{"compound": "Pd5Al6", "space_group": "Immm", "system": "(100) surface", "method": "r2SCAN", "surface energy [J/m2]": 1.4}
{"compound": "Tl₂CdGeTe₄(310) surface", "space_group": "I4̄2m", "method": "r2SCAN", "surface energy [J/m2]": 0.2}